Simulation summary

Crystal; Case; Theory; Remark; Result
amorphous InGaZnO4; "O atom (neighbours Ga at 1.82 Å (which has 4 O), Zn at 1.95 Å (4 O), In at 2.12 Å (6 O); 3.06 Å from the defect) at an O vacancy holding one H (charge -1; as H on metal; the missing O was bonded to 1 In and 3 Ga; nearest metals Ga at 2.0 Å, Ga at 2.2 Å, Ga at 2.5 Å, In at 2.5 Å and In at 2.9 Å)"; DFT (r2SCAN); "such values missed their lab check; a learned potential made the glass; metals trap two of the electrons, and in HSE06 such forms are almost never as stable as charge +1"; "electric quadrupole coupling constant C_Q of the O-17 nucleus 4.01 MHz; quadrupolar asymmetry parameter ηQ 0.27"
amorphous Ga-Zn-O with Ga:Zn = 1:1; "O atom (bonded to 1 Ga and 3 Zn; 2.96 Å from the defect) at interstitial H (charge -1; as a hydroxyl; nearest metals Ga at 2.2 Å, Ga at 2.4 Å, Zn at 2.4 Å, Zn at 2.6 Å and Zn at 2.7 Å)"; HSE06 on r²SCAN geometries; "such values missed their lab check; a learned potential made the glass; metals trap two of the electrons, and in HSE06 such forms are almost never as stable as charge +1; includes a lasting rearrangement of the glass"; electric quadrupole coupling constant C_Q of the O-17 nucleus 3.56 MHz
amorphous In-Ga-Zn oxide (In:Ga:Zn = 4:2:3); "O atom (neighbours Ga at 1.81 Å (which has 4 O), Zn at 1.90 Å (4 O), Zn at 1.91 Å (4 O); 3.33 Å from the defect) at an O vacancy holding one H (charge +1; as H on metal; the missing O was bonded to 3 In and 1 Zn; nearest metals In at 1.9 Å, Zn at 2.0 Å, In at 2.5 Å, In at 3.1 Å and Zn at 3.5 Å)"; HSE06 on r²SCAN geometries; "such values missed their lab check; a learned potential made the glass"; "electric quadrupole coupling constant C_Q of the O-17 nucleus 4.88 MHz; quadrupolar asymmetry parameter ηQ 0.79"
amorphous indium gallium zinc oxide with an atomic ratio of In:Ga:Zn = 1:2:1; O atom (bonded to 2 In and 2 Zn at 1.94 to 2.15 Å), no defects, quench #1; DFT (r2SCAN); "such values missed their lab check; a learned potential made the glass; the sign means little, as η is near 1"; "electric quadrupole coupling constant C_Q of the O-17 nucleus 1.39 MHz; quadrupolar asymmetry parameter ηQ 0.98"
amorphous In-Zn-O with In:Zn = 1:2; "O atom (bonded to 2 In and 2 Zn; 3.01 Å from the defect) at an O vacancy (charge +2; the missing O was bonded to 4 In; nearest metals In at 2.1 Å, In at 2.2 Å, In at 2.4 Å, In at 2.8 Å and Zn at 3.0 Å)"; DFT (r2SCAN); "such values missed their lab check; a learned potential made the glass; includes a lasting rearrangement of the glass"; "electric quadrupole coupling constant C_Q of the O-17 nucleus 2.07 MHz; quadrupolar asymmetry parameter ηQ 0.76"
amorphous indium gallium zinc oxide with an atomic ratio of In:Ga:Zn = 1:3:2; "O atom (bonded to 2 Ga and 1 Zn; to 3 Ga and 1 Zn without the defect; 3.34 Å from the defect) at interstitial H (charge -1; as a hydroxyl; nearest metals Ga at 2.3 Å, Zn at 2.6 Å, Ga at 2.7 Å, Zn at 2.9 Å and Zn at 3.3 Å)"; DFT (r2SCAN); "such values missed their lab check; a learned potential made the glass; metals trap two of the electrons, and in HSE06 such forms are almost never as stable as charge +1"; "electric quadrupole coupling constant C_Q of the O-17 nucleus 2.64 MHz; quadrupolar asymmetry parameter ηQ 0.58"
amorphous indium gallium zinc oxide with an atomic ratio of In:Ga:Zn = 3:2:1; "O atom (bonded to 3 In and 1 Ga; 3.33 Å from the defect) at an O vacancy holding one H (charge +1; as H on metal; the missing O was bonded to 3 In and 1 Ga; nearest metals In at 1.9 Å, In at 2.2 Å, In at 2.6 Å, Ga at 2.7 Å and In at 3.8 Å)"; LAK on r²SCAN geometries; "such values missed their lab check; a learned potential made the glass"; electric quadrupole coupling constant C_Q of the O-17 nucleus 1.77 MHz
amorphous In-Ga-Zn oxide (In:Ga:Zn = 3:1:1); "O atom (bonded to 3 In; 3.40 Å from the defect) at interstitial H (charge -1; as H on metal; nearest metals In at 1.8 Å, Ga at 1.8 Å, In at 3.1 Å, Ga at 3.1 Å and In at 3.4 Å)"; HSE06 on r²SCAN geometries; "such values missed their lab check; a learned potential made the glass; usually not the lowest form at this charge"; electric quadrupole coupling constant C_Q of the O-17 nucleus 5.86 MHz
amorphous Ga2O3; "O atom (bonded to 4 Ga; 3.07 Å from the defect) at interstitial H (charge +1; as a hydroxyl; nearest metals Ga at 2.5 Å, Ga at 2.6 Å, Ga at 2.9 Å, Ga at 3.0 Å and Ga at 3.3 Å)"; HSE06 on r²SCAN geometries; "such values missed their lab check; a learned potential made the glass"; electric quadrupole coupling constant C_Q of the O-17 nucleus 3.78 MHz
amorphous Ga-Zn-O with Ga:Zn = 2:1; "O atom (bonded to 3 Ga; 3.96 Å from the defect) at an O vacancy holding one H (charge -1; as H on metal; the missing O was bonded to 3 Ga; nearest metals Ga at 1.9 Å, Ga at 1.9 Å, Ga at 2.3 Å, Zn at 3.2 Å and Ga at 3.3 Å)"; DFT (r2SCAN); "such values missed their lab check; a learned potential made the glass; metals trap two of the electrons, and in HSE06 such forms are almost never as stable as charge +1"; "electric quadrupole coupling constant C_Q of the O-17 nucleus 5.85 MHz; quadrupolar asymmetry parameter ηQ 0.28"
amorphous indium gallium zinc oxide with an atomic ratio of In:Ga:Zn = 5:1:6; "O atom (bonded to 1 In and 2 Zn; 2.72 Å from the defect) at interstitial H (charge -1; as H on metal; nearest metals Zn at 1.7 Å, Zn at 1.7 Å, Ga at 2.8 Å, Zn at 3.0 Å and In at 3.1 Å)"; DFT (r2SCAN); "such values missed their lab check; a learned potential made the glass; usually not the lowest form at this charge"; "electric quadrupole coupling constant C_Q of the O-17 nucleus 3.73 MHz; quadrupolar asymmetry parameter ηQ 0.56"
amorphous indium gallium zinc oxide with an atomic ratio of In:Ga:Zn = 5:1:3; "O atom (bonded to 3 In and 1 Zn; 2.81 Å from the defect) at an O vacancy holding one H (charge +1; as H on metal; the missing O was bonded to 2 In, 1 Ga and 1 Zn; nearest metals Ga at 2.0 Å, In at 2.3 Å, In at 2.5 Å, Zn at 2.5 Å and In at 3.4 Å)"; HSE06 on r²SCAN geometries; "such values missed their lab check; a learned potential made the glass"; electric quadrupole coupling constant C_Q of the O-17 nucleus -3.54 MHz
amorphous In-Ga-Zn oxide (In:Ga:Zn = 1:1:2); "O atom (neighbours Ga at 1.86 Å (which has 4 O), Zn at 2.09 Å (3 O), In at 2.12 Å (6 O), Zn at 2.13 Å (4 O); 3.5 Å from the defect) at an O vacancy (charge 0; the missing O was bonded to 3 In and 1 Zn; nearest metals In at 1.8 Å, Zn at 1.8 Å, In at 2.2 Å, In at 2.9 Å and Zn at 3.7 Å)"; LAK on r²SCAN geometries; "such values missed their lab check; a learned potential made the glass; the sign means little, as η is near 1"; "electric quadrupole coupling constant C_Q of the O-17 nucleus -1.88 MHz; quadrupolar asymmetry parameter ηQ 0.92"
amorphous indium gallium zinc oxide with an atomic ratio of In:Ga:Zn = 2:1:2; "O atom (neighbours Zn at 1.87 Å (which has 4 O), Zn at 1.91 Å (4 O), In at 2.03 Å (5 O); 3.4 Å from the defect) at an O vacancy holding one H (charge -1; as H on metal; the missing O was bonded to 2 In and 2 Zn; nearest metals Zn at 2.0 Å, In at 2.1 Å, In at 2.3 Å, Zn at 2.4 Å and Ga at 2.7 Å)"; HSE06 on r²SCAN geometries; "such values missed their lab check; a learned potential made the glass; it may ionize in a larger cell; metals trap two of the electrons, and in HSE06 such forms are almost never as stable as charge +1"; "electric quadrupole coupling constant C_Q of the O-17 nucleus 4.11 MHz; quadrupolar asymmetry parameter ηQ 0.60"
amorphous indium gallium zinc oxide with an atomic ratio of In:Ga:Zn = 2:2:1; O atom (bonded to 1 In, 1 Ga and 1 Zn at 1.84 to 2.14 Å), no defects, quench #5; r²SCAN with semicore states; "such values missed their lab check; a learned potential made the glass"; electric quadrupole coupling constant C_Q of the O-17 nucleus 3.96 MHz
amorphous In-Ga-O with In:Ga = 1:1; "O atom (bonded to 4 In; 2.67 Å from the defect) at an O vacancy (charge +2; the missing O was bonded to 2 In and 1 Ga; nearest metals In at 2.1 Å, Ga at 2.5 Å, In at 2.6 Å, In at 3.2 Å and In at 3.3 Å)"; LAK on r²SCAN geometries; "such values missed their lab check; a learned potential made the glass; includes a lasting rearrangement of the glass"; electric quadrupole coupling constant C_Q of the O-17 nucleus 2.57 MHz
amorphous In-Ga-Zn oxide (In:Ga:Zn = 2:1:1); O atom (bonded to 3 Ga at 1.86 to 1.97 Å), defect-free, quenched sample 7; r²SCAN with semicore states; "such values missed their lab check; a learned potential made the glass"; electric quadrupole coupling constant C_Q of the O-17 nucleus 5.88 MHz
amorphous indium gallium zinc oxide with an atomic ratio of In:Ga:Zn = 4:1:1; "O atom (bonded to 2 In and 1 Ga; 1.66 Å from the defect) at interstitial H (charge +1; as a hydroxyl; nearest metals In at 2.7 Å, In at 2.8 Å, In at 2.9 Å, In at 3.0 Å and In at 3.1 Å)"; HSE06 on r²SCAN geometries; "such values missed their lab check; a learned potential made the glass; includes a lasting rearrangement of the glass"; electric quadrupole coupling constant C_Q of the O-17 nucleus 2.97 MHz